Calculated properties

At the r²SCAN+rVV10 level, ScTeCl (space group Pmmn) shows an average electron effective mass of 1.40 m₀.
According to r2SCAN meta-GGA, Yb₂O₂(SO₄) (space group No. 15) has an average electron effective mass of 14.00 m₀.
According to r2SCAN meta-GGA, Na₉LuSi₄S₁₂ (space group No. 5) has an average electron effective mass of 2.50 m₀.
According to r²SCAN+rVV10, RbTlTeSe₄ (space group No. 8) has an average electron effective mass of 0.35 m₀.
According to r2SCAN meta-GGA, PbPt(PO₄)₂ (space group No. 12) has an average electron effective mass of 1.10 m₀.
At the r²SCAN+rVV10 level, SrYAgSe3 (space group C2/m) shows an average electron effective mass of 0.42 m₀.
According to r2SCAN meta-GGA, CsGa₂P₅O₁₆ (space group No. 7) has an average electron effective mass of 0.53 m₀.
According to r²SCAN+rVV10, Bi₂AlSe₄Br (space group No. 12) has an average electron effective mass of 0.31 m₀.
At the r²SCAN+rVV10 level, TlPb₂Cl₅ (space group No. 14) shows an average electron effective mass of 0.84 m₀.
According to r2SCAN meta-GGA, KBe₂ScF₈ (space group No. 12) has an average electron effective mass of 24.00 m₀.
At the r²SCAN+rVV10 level, Y₂Sc₄Se₉ (space group No. 165) shows an average electron effective mass of 2.10 m₀.
According to r²SCAN+rVV10, Sr₄SnS₅ (space group No. 79) has an average electron effective mass of 0.46 m₀.